{"compound": "orthorhombic Ca2 Cu1 Ni2", "space_group": "Immm", "method": "DFT-r2SCAN", "bulk modulus [GPa]": 69}
{"compound": "monoclinic Ag2 Bi1 S4 Sc1", "space_group": "P2/m", "method": "DFT-r2SCAN", "energy of formation [eV/atom]": -0.84}
{"compound": "monoclinic Sb3 Sc1 Se4 Te2", "space_group": "Cm", "system": "uniaxially strained by -2% along [010]", "method": "r²SCAN+D3(BJ)", "mean electron mass [m_e]": 0.32}
{"compound": "cubic Fe1 Mn1", "space_group": "Pm-3m", "method": "PBEsol+SOC", "remark": "doubtful: the result may owe much to the strain of another method's geometry", "largest spin moment on one atom [μB]": 1.798}
{"compound": "tetragonal Cr8 Ir1", "space_group": "I4/mmm", "system": "uniaxially strained by +3% along [001]", "method": "rSCAN", "density of states within about 0.2 eV of the Fermi level [states/eV per atom]": 0.971}
{"compound": "tetragonal Br2 F1 H1 Pb2", "space_group": "P-4m2", "method": "r²SCANh", "calculated band gap [eV]": 3.17}
{"compound": "cubic Ge1 Y1", "space_group": "F-43m", "method": "DFT-HSE06", "calculated band gap [eV]": 0.00, "experimental value": "Ge1 Y1 (Cmcm): band gap = 0 eV (metallic, no gap)"}
{"compound": "tetragonal Au6 Cr1 In1", "space_group": "P4/mmm", "system": "ferromagnetically ordered", "method": "WC", "calculated band gap [eV]": 0.00}